a-In-Zn-O (cation ratio In:Zn = 1:5), Zn atom (bonded to 4 O at 1.91 to 2.01 Å) (the lower in coupling of 2 such), defect-free, melt-quenched sample 3 by r2SCAN with semicore states (remark: such values missed their lab check; a learned potential made the glass) => ⁶⁷Zn quadrupolar coupling constant C_Q 17.0 MHz
4H-SiC in P63mc, Au on Si's site, 4H polytype, charge -1, spin 1, on the hexagonal site of Si, about Cs symmetry, nucleus: C with 4 Si at 1.87 to 1.89 Å, 4.78 Å from the atom with the most spin, mean of 4 alike by r2SCAN on HSE06 geometries (remark: the ground state is unsure; in a test radical the isotropic part was over 25% off the all-electron value) => A$_{iso}$(¹³C) 9.11 MHz, dipolar ¹³C hyperfine coupling constant T (A∥ = a$_{iso}$ + 2T) 2.35 MHz